First-principles data

formula & case & theory & remark & thermochemical threshold energy at 0 K [eV] \\
\hline
gas-phase dissociative electron attachment e⁻ + HfCl3(NEt2) → HfCl2(NEt2) + Cl⁻ & - & ωB97M-V//ωB97X-D3(BJ) & not checked against measurements & 1.76 \\
gas-phase ion-pair formation e⁻ + Mo(NtBu) → Mo⁻ + NtBu⁺ (rearranged) + e⁻ & - & CCSD(T)//ωB97X-D3(BJ) & not checked against measurements; some of this molecule's thresholds have a large triples correction; a ground state's spin is unsure; spin-contaminated & 9.20 \\
the gas-phase dissociative ionization e⁻ + Al(dmae) → Al⁺ + dmae + 2 e⁻ & dmae: 2-dimethylaminoethoxo & B2GP-PLYP-D3(BJ)//ωB97X-D3(BJ) & not checked against measurements & 11.26 \\
dissociative electron attachment to gas-phase GeCl$_{2}$(NH$_{2}$) yielding Cl⁻ and GeCl(NH$_{2}$) & - & B2GP-PLYP-D3(BJ)//ωB97X-D3(BJ) & not checked against measurements & -1.61 \\
dissociative electron attachment to gas-phase WSF$_{4}$ yielding F⁻ and WSF$_{3}$ & - & ωB97M-V//ωB97X-D3(BJ) & not checked against measurements & 1.98 \\
dissociative ionization channel e⁻ + Ga(OSiH$_{3}$) → SiH$_{3}$O⁺ + Ga + 2e⁻ (gas phase, rearranged cation) & - & r2SCAN-D4//ωB97X-D3(BJ) & not checked against measurements & 11.29 \\
gas-phase ion-pair formation e⁻ + ZrCl3(NEtMe) → ZrCl3⁻ + NEtMe⁺ (rearranged) + e⁻ & - & PBE0-D3(BJ)//ωB97X-D3(BJ) & not checked against measurements; a ground state's spin is unsure & 7.77 \\
gas-phase dissociative ionization e⁻ + MgCl(SMe) → Mg(SMe)⁺ + Cl + 2 e⁻ & - & B2GP-PLYP-D3(BJ)//ωB97X-D3(BJ) & not checked against measurements & 11.73 \\
OH⁻ formation from MoCl$_{4}$(OH) by gas-phase DEA with loss of neutral MoCl$_{4}$ & - & B2GP-PLYP-D3(BJ)//ωB97X-D3(BJ) & not checked against measurements & 0.88 \\
gas-phase negative ion formation via e⁻ + RuOF3 → RuF3⁻ + O & - & B2GP-PLYP-D3(BJ)//ωB97X-D3(BJ) & not checked against measurements & 1.25 \\
gas-phase electron-impact dissociative ionization e + HNiPr$_{2}$ → CH$_{3}$CHNHCH(CH$_{3}$)$_{2}$⁺ + CH$_{3}$ + 2e & parent molecule: diisopropylamine & CCSD(T)//ωB97X-D3(BJ) & - & 8.55 \\
the gas-phase dissociative ionization e⁻ + NiCl2(C2H4) → NiCl(C2H4) + Cl⁺ + 2 e⁻ & - & r2SCAN-D4//ωB97X-D3(BJ) & not checked against measurements & 15.74 \\
gas-phase dissociative electron attachment e⁻ + GaMe2(OEt) → GaMe2⁻ + OEt & - & CCSD(T)//ωB97X-D3(BJ) & not checked against measurements; a structure keeps a stray imaginary mode & 3.17 \\
NH$_{2}$⁻ formation from NbO(NH$_{2}$)$_{3}$ by gas-phase DEA with loss of neutral NbO(NH$_{2}$)$_{2}$ & - & PBE0-D3(BJ)//ωB97X-D3(BJ) & not checked against measurements; a structure keeps a stray imaginary mode & 3.39 \\
polar dissociation of an isolated CHF$_{2}$O molecule to COF$_{2}$⁺ and H⁻ by electron impact & parent molecule: difluoromethoxy radical & PBE0-D3(BJ)//ωB97X-D3(BJ) & not checked against measurements & 12.38 \\
dissociative electron attachment to gas-phase SnCl(NH$_{2}$)$_{2}$ yielding Cl⁻ and Sn(NH$_{2}$)$_{2}$ & - & r2SCAN-D4//ωB97X-D3(BJ) & not checked against measurements & -1.28 \\
gas-phase dissociative ionization e⁻ + GeH3Ph → GeH2Ph⁺ + H + 2 e⁻ & - & ωB97M-V//ωB97X-D3(BJ) & not checked against measurements & 10.26 \\
gas-phase dissociative ionization e⁻ + SiCl(NHMe) → Si(NHMe) + Cl⁺ + 2 e⁻ & - & r2SCAN-D4//ωB97X-D3(BJ) & not checked against measurements & 17.50 \\
gas-phase dissociative electron attachment e⁻ + 1-C4F8 → C2F5⁻ + C2F3 & parent molecule: octafluoro-1-butene & PBE0-D3(BJ)//ωB97X-D3(BJ) & not checked against measurements & 2.74 \\
gas-phase dissociative ionization e⁻ + AlH3(NHMe2) → AlH3⁺ + HNMe2 + 2 e⁻ & - & B2GP-PLYP-D3(BJ)//ωB97X-D3(BJ) & not checked against measurements & 11.67 \\
the gas-phase ion-pair formation e⁻ + PH2Et → PH2⁻ + C2H5⁺ + e⁻ & - & CCSD(T)//ωB97X-D3(BJ) & not checked against measurements & 9.79 \\
gas-phase EI fragmentation pathway MoO$_{2}$Cl$_{2}$ + e⁻ → MoO$_{2}$Cl + Cl⁺ + 2e⁻ & - & B2GP-PLYP-D3(BJ)//ωB97X-D3(BJ) & not checked against measurements & 17.25 \\
gas-phase dissociative electron attachment e⁻ + GeMe3(StBu) → GeMe3 + StBu⁻ & - & B2GP-PLYP-D3(BJ)//ωB97X-D3(BJ) & not checked against measurements & 1.45 \\
gas-phase dissociative electron attachment e⁻ + NiCl2(NMe3) → NiCl(NMe3) + Cl⁻ & - & r2SCAN-D4//ωB97X-D3(BJ) & not checked against measurements & 0.12 \\
electron-attachment-induced dissociation of gaseous AlCl(OH2) into Cl and isomerized Al(OH2)⁻ & - & r2SCAN-D4//ωB97X-D3(BJ) & not checked against measurements & 2.28 \\
I⁻ + Bi channel in DEA to gaseous BiI & - & B2GP-PLYP-D3(BJ)//ωB97X-D3(BJ) & not checked against measurements & -0.74 \\
gas-phase dissociative ionization e⁻ + HfCl3(dmp) → HfCl2(dmp) + Cl⁺ + 2 e⁻ & dmp: 3-dimethylaminopropyl & r2SCAN-D4//ωB97X-D3(BJ) & not checked against measurements & 18.36 \\
gas-phase electron-impact dissociative ionization e + PtBr$_{3}$ → PtBr$_{2}$⁺ + Br + 2e & - & CCSD(T)//ωB97X-D3(BJ) & not checked against measurements; a ground state's spin is unsure & 11.57 \\
gas-phase dissociative electron attachment e⁻ + MgMeCl → MgCl⁻ + CH3 & - & B2GP-PLYP-D3(BJ)//ωB97X-D3(BJ) & not checked against measurements & 1.16 \\
the gas-phase dissociative electron attachment e⁻ + SnCl3(NEtMe) → SnCl3 + NEtMe⁻ & - & ωB97M-V//ωB97X-D3(BJ) & not checked against measurements & 1.93 \\
gas-phase dissociative electron attachment e⁻ + TaEt → Ta + C2H5⁻ & - & ωB97M-V//ωB97X-D3(BJ) & not checked against measurements; an atom's spin-orbit lowering may be too small & 2.50 \\
gas-phase dissociative ionization e⁻ + B(NMe2)2 → B(NMe2)⁺ + NMe2 + 2 e⁻ & - & B2GP-PLYP-D3(BJ)//ωB97X-D3(BJ) & not checked against measurements & 11.54 \\